At the MACE-MPA-0 (machine-learned potential) level, CdZnS2 (R3m) shows a softest optical mode frequency at q = 0 (negative if unstable) of 32.59 cm^-1.

At the HSE level, RbCu4P3 (R-3m) (remark: without LO-TO splitting) shows a highest Γ-point phonon frequency of 313 cm^-1.

According to r²SCAN, Mg2S3SeZn2 (Pm) (+0.8% uniaxial strain parallel to [010]) (remark: without LO-TO splitting) has a highest Γ-point phonon frequency of 355 cm^-1.

At the r²SCAN level, Ba2In3Mg (Cm) (under biaxial strain of +1.5% in the (001) plane, other dimensions fixed) shows a density of states within about 0.2 eV of the Fermi energy of 0.492 states/eV per atom, an energy relative to the unstrained structure of 3.643 meV atom⁻¹ and a mean in-plane normal stress in the tension-positive convention of 1.118 GPa.

At the r²SCAN level, InNa3O6Tl2 (C2/m) shows a crystallographic density Dx of 7.284 g/cm3, a mean distance to the closest neighbouring atom of 2.278 angstrom, a lattice constant a of 5.762 angstrom, a unit-cell parameter b of 9.973 angstrom, a unit-cell parameter c of 5.793 angstrom and an angle between the a and c axes of the conventional cell of 109.4 °.

According to HSE06+D3(BJ), GeS2Se2Sn (Cm) has a calculated E_gap of 1.12 eV.

At the HSE level, Co2SnZr2 (Cmmm) (remark: doubtful: it relaxed to a cell whose proportions differ from the given one's by over 8%) shows a density of states within about 0.2 eV of the Fermi energy of 0.390 states/eV per atom.

At the HSE level, Cl6SnZr (R-3) (fixed SnZrBr6 cell) (remark: without LO-TO splitting) shows a highest Γ-point phonon frequency of 323 cm^-1.

According to GGA-PBEsol, Ba4BrHN2 (R-3m) (biaxially strained by +0.75% in the (0001) plane) has an energy relative to the unstrained structure of 0.691 meV atom⁻¹ and a mean in-plane normal stress in the tension-positive convention of 0.573 GPa.

At the PBEsol+DMFT level, Si5Ti3 (P-62m) (fixed Sc3Si5 cell) shows a highest long-lived on-site d-electron moment in the paramagnetic (PM) phase of 0.200 μ_B, a largest instantaneous d-shell magnetic moment of 1.671 μ_B and a quasi-particle mass in units of the bare band mass of 1.183.

At the HSE level, AlCl6Cs2Li (Fm-3m) (biaxially strained by +0.75% in the (111) plane) (remark: without LO-TO splitting) shows a highest Γ-point phonon frequency of 328 cm^-1.

At the GGA-PBEsol level, LiRbTe (F-43m) shows an ε(0) of 12.5.

At the r²SCAN level, CGeSn2 (P6_3mc) shows a softest optical mode frequency at q = 0 (negative if unstable) of 40.07 cm^-1.

At the LDA level, Na2PS4Sc (P2/m) shows a me* of 0.27 m_e.

At the r²SCAN level, TiV2Ru (F-43m) shows an average volume per atom of 13.8 Å^3/atom.

According to GGA-PBEsol, Al2Ga2P3Sb (R3m) (remark: without LO-TO splitting) has a highest Γ-point phonon frequency of 434 cm^-1.